PBEsol+D3 predicts that the (100) surface of InGaAlAs3 (space group Imm2) (10.3 Å film) (remark: doubtful: it includes the strain energy of another functional's geometry) has an E_surf of 0.8 J/m².

r2SCAN gives the (001) facet of rutile SnO₂ (8.0 Å slab) (remark: doubtful: it includes the strain energy of another functional's geometry) an E_surf of 2.3 J/m².

In the lab, Ag (Fm-3m) shows a mean surface energy of 1.13 J/m² (solid-vapor). PET-OMat-S (machine-learned potential) gives the (11-20) facet of 2H-Ag (8.8 Å slab) an E_surf of 0.8 J/m².

r2SCAN gives the (11-20) facet of θ-TaN (10.2 Å slab) an E_surf of 3.4 J/m².

r²SCAN+rVV10 predicts that the (11-20) facet of Mg₂BeCd₂Te₅ (space group #160) (9.0 Å slab) (remark: doubtful: it includes the strain energy of another functional's geometry) has an E_surf of 0.4 J/m².

PET-OMat-S (machine-learned potential) predicts that the (10-10) facet of Mg₂PtSi (space group #194) (7.4 Å slab) has an E_surf of 1.3 J/m².

PET-OMAD-S (machine-learned potential) predicts that the (001) facet of TiNbN₂ (space group #141) (10.7 Å slab) has an E_surf of 1.0 J/m².

PW91 gives the (11-20) facet of Pd₂BiSb (space group #187) (4.2 Å slab) (remark: doubtful: it includes the strain energy of another functional's geometry) an E_surf of 0.5 J/m².

MACE-MPA-0+D3(BJ) (machine-learned potential) predicts that the (10-10) facet of In₂GaAl₃N₆ (space group #157) (4.9 Å slab) has an E_surf of 2.0 J/m².

WC gives the (0001) facet of ecandrewsite (ZnTiO₃) (9.2 Å slab) (remark: doubtful: it includes the strain energy of another functional's geometry) an E_surf of 0.8 J/m².

RPBE predicts that the (11-20) facet of ordered Hf₀.₅Ti₀.₅N (space group #187) (9.1 Å slab) (remark: doubtful: it includes the strain energy of another functional's geometry) has an E_surf of 2.4 J/m².

SevenNet-0+D3(BJ) (machine-learned potential) gives the (11-20) surface of CdZnS2 (space group P3m1) (7.9 Å film) an E_surf of 0.5 J/m².

Stillinger-Weber (force field) gives the (010) facet of Hg₃S₂Se (space group #8) (12.6 Å slab) an E_surf of 0.6 J/m².

PET-OMat-S (machine-learned potential) predicts that the (11-20) surface of MoP (space group P-6m2) (11.2 Å film) has an E_surf of 2.3 J/m².

PBE predicts that the (101) facet of MnSi₂ (space group #140) (7.2 Å slab) (remark: doubtful) has an E_surf of 1.7 J/m².

PBEsol gives the (110) facet of W₂Mo (space group #67) (6.4 Å slab) (remark: doubtful: it includes the strain energy of another functional's geometry) an E_surf of 3.9 J/m².

PBE gives the (100) facet of tetragonal HfO₂ (16.2 Å slab) an E_surf of 1.2 J/m².

BLYP gives the (010) facet of TiTaSi₄ (space group #38) (7.1 Å slab) (remark: doubtful: it includes the strain energy of another functional's geometry) an E_surf of 1.1 J/m².

PBEsol gives the (010) surface of Cd3HgTe4 (space group Cm) (11.5 Å film) an E_surf of 0.2 J/m².

vdW-DF-cx gives the (11-20) facet of 9R Li (6.1 Å slab) an E_surf of 0.6 J/m².

PBE gives the (100) surface of Cu3Se2 (space group P-421m) (6.4 Å film) an E_surf of 0.9 J/m².

rigid-ion Morse (force field) gives the (001) facet of clinopyroxene MgGeO₃ (space group #15) (10.3 Å slab) an E_surf of 1.6 J/m².

PBE+D3 gives the (010) facet of BiSbSeTe₂ (space group #8) (4.2 Å slab) (remark: doubtful: it includes the strain energy of another functional's geometry) an E_surf of 0.5 J/m².

r2SCAN predicts that the (010) facet of TiSi (space group #65) (6.3 Å slab) has an E_surf of 1.1 J/m².

As measured, the (110) surface of ZnSe (F-43m) has a surface energy of 0.6 J/m² ((110) face, fracture energy, fracture experiments). PBEsol predicts that the (110) surface of zinc-blende ZnSe (space group F-43m) (11.9 Å film) has an E_surf of 0.4 J/m².

PBEsol predicts that the (110) facet of ordered In₀.₅Al₀.₅N (space group #122) (8.3 Å slab) has an E_surf of 1.9 J/m².

PBEsol predicts that the (001) facet of B1 ZrN (4.6 Å slab) has an E_surf of 1.6 J/m².

r2SCAN gives the (001) facet of rock-salt TiN (10.5 Å slab) (remark: doubtful: it includes the strain energy of another functional's geometry) an E_surf of 1.4 J/m².

PBE+D3(BJ) predicts that the (11-20) facet of LiInTe₂ (space group #156) (6.9 Å slab) (remark: doubtful: it includes the strain energy of another functional's geometry) has an E_surf of 0.4 J/m².

PBEsol gives the (001) facet of rock-salt SrS (8.9 Å slab) (remark: doubtful: it includes the strain energy of another functional's geometry) an E_surf of 0.4 J/m².

r2SCAN gives the (110) facet of rock-salt LiCl (10.7 Å slab) an E_surf of 0.4 J/m².

PBEsol predicts that the (110) facet of WCu (space group #123) (3.7 Å slab) (remark: doubtful: it includes the strain energy of another functional's geometry) has an E_surf of 2.5 J/m².